Simulation summary

crystal, space group, system, theory, remark, result
interstitial H in amorphous In-Zn oxide (In:Zn = 1:2), -, "156-atom sample no. 2, Fermi level at the conduction band minimum, against ½H2", HISS, "a learned potential made the glass; the activation energy is too high, to judge by measurements; corrected for the glass's own relaxation", lowest formation energy plus long-range migration barrier (charge +1) 0.33 eV
amorphous HfO2 with 6.7×10¹⁴ OH/cm², -, "reaction O-H* + Ru(EtCp)2 → O-Ru(EtCp)* + EtCpH (Ru(EtCp)2 = bis(ethylcyclopentadienyl)ruthenium) at a full inhibitor layer of acetylacetone (enol) (bound by Hacac + OH* → C5H7O2* + H2O; 3.3 per nm²), less one molecule per cell,, 1.19 nm² cell", rev-vdW-DF2//r2SCAN+rVV10, not checked against measurements; one patch of a glass that a learned potential made; the separated products may be too high, reaction energy (from the separated reactants to the separated products) 1.29 eV
gas-phase dissociative ionization e⁻ + n-C6H14 → CH3CH2CH2CH2CH2 + CH3⁺ + 2 e⁻, -, parent molecule: hexane, B2GP-PLYP-D3(BJ)//ωB97X-D3(BJ), this method's mean absolute error is over its lab check's limit, thermochemical threshold energy at 0 K 13.46 eV
a-InGaZnO4, -, "In atom (bonded to 4 O and 1 H; to 5 O without the defect; 2.34 Å from the defect) at an O vacancy holding one H (charge +1; as H on metal; the missing O was bonded to 1 In, 1 Ga and 1 Zn; nearest metals Ga at 1.7 Å, Zn at 2.1 Å, In at 2.3 Å, Zn at 2.8 Å and Zn at 3.0 Å)", HSE06 on r2SCAN geometries, "such values missed their lab check, which had only other elements; a learned potential made the glass; the sign means little, as η is near 1", quadrupole coupling C_Q of ¹¹⁵In -385 MHz
methylated amorphous SiO2 with 2.8 × 10¹⁴ Si-CH3/cm² and 1.4 × 10¹⁴ OH/cm² (SiOCH model), -, "reaction O-H* + AlEt3 → O-AlEt2* + C2H6 (AlEt3 = triethylaluminium), 1.45 nm² cell, gas at 10 Pa", transition-state theory on ωB97M-V//r2SCAN+rVV10, r2SCAN+rVV10 missed its lab check on sticking probabilities; one patch of a glass that a learned potential made; the slab may have a lower form, Arrhenius activation energy of the reaction from the adsorbed state (250 °C) 0.36 eV; log10 of the rate constant of the reaction from the adsorbed state in s⁻¹ (250 °C) 9.7; log10 of the reverse rate constant in s⁻¹ (250 °C) -5.6; log10 of the reaction probability per collision (250 °C) -0.2
O-site F dopant in amorphous InGaZnO (In/Ga/Zn = 2/2/1), -, "at an O site originally bonded to Ga at 1.93 Å, In at 2.09 Å, Zn at 2.15 Å, In at 2.15 Å, Fermi level at the conduction band minimum, against ½F2 and ½O2", HSE06 (relaxed in HSE06), a learned potential made the glass; not checked against measurements; one site in one model, formation energy (charge +1) -0.93 eV
amorphous Ga-Zn oxide (Ga:Zn = 1:1), -, "O atom (neighbours Ga at 1.82 Å (which has 3 O), Ga at 1.88 Å (4 O), Zn at 2.04 Å (4 O); 3.07 Å from the defect) at an O vacancy (charge +1; the missing O was bonded to 2 Ga and 1 Zn; nearest metals Ga at 1.9 Å, Zn at 2.2 Å, Ga at 2.9 Å, Ga at 3.0 Å and Ga at 3.6 Å)", LAK on r2SCAN geometries, a learned potential made the glass; this form is never the stable one in HSE06, net s spin on the atom (in its PAW sphere) 0.006 electrons; net p spin on the atom (in its PAW sphere) 0.084 electrons
otherwise H-passivated Si(001)-2×1 surface, -, "reaction SiHCl3(g) → SiHCl2* + Cl* (dissociative adsorption) at neighbouring atoms of two dimers in one row (bare Si and bare Si), 2.36 nm² cell", transition-state theory on r2SCAN+rVV10, this method missed its lab check on barriers, "log10 of the rate of crossing the barrier in s⁻¹ (from the gas at 1 Torr, per free site, 400 °C) 1.0; log10 of the rate of crossing the barrier in s⁻¹ (from the gas at 1 Torr, per free site, 600 °C) 1.2; log10 of the rate of crossing the barrier in s⁻¹ (from the gas at 1 Torr, per free site, 800 °C) 1.3; log10 of the rate of crossing the barrier in s⁻¹ (from the gas at 1 Torr, per free site, 1000 °C) 1.4; log10 of the rate constant of crossing the barrier in s⁻¹ (from the adsorbed state, 400 °C) 9.3; log10 of the rate constant of crossing the barrier in s⁻¹ (from the adsorbed state, 600 °C) 10.0"
isolated neutral Br–Pd atom pair, -, lowest electronic state found, scalar-relativistic r2SCAN, -, highest occupied orbital energy (1.3 Å apart) -5.52 eV; highest occupied orbital energy (1.4 Å apart) -5.42 eV; highest occupied orbital energy (1.5 Å apart) -5.40 eV; highest occupied orbital energy (1.6 Å apart) -5.41 eV; highest occupied orbital energy (1.8 Å apart) -5.50 eV; highest occupied orbital energy (2 Å apart) -5.63 eV
Y (yttrium), "P63/mmc, no. 194", "embedded four-layer slab with cubic stacking on (0001), both faces together", RPBE on r2SCAN geometries, not checked against measurements, fault energy 221 mJ/m²
SiO2 on relaxed Si0.5Ge0.5(001), -, "Si atom (bonded to 2 O at 1.62 to 1.65 Å, 1 Si at 2.37 Å and 1 Ge at 2.44 Å; 1.0 Å into the Si0.5Ge0.5 from the interface) in a stack", r2SCAN ΔSCF on HSE06 geometries, atoms' shifts narrowly missed their lab check; one small model of the interface; the alloy is an ordered stand-in; the frozen core made Si's shifts 12% too large in test molecules, core-level Si 2p binding-energy shift (relative to the mean line inside the Si0.5Ge0.5) 1.97 eV
B1 magnesium oxide, -, "Pd_Mg center, in its lowest form at each charge", r²SCAN, not checked against measurements, "relaxation volume (charge +1, Fermi level at the valence band top) 4.0 Å³; relaxation volume (charge +1, Fermi level at the conduction band bottom) 13.8 Å³"